Within DFT-r2SCAN, SrCaSi (P6̄2m) is found to have a K0 of 38 GPa.